AuNa<sub>2</sub>P (Cmcm), uniaxial [001] strain of +0.5% by PBE → mean atomic volume 22.2 Å³ per atom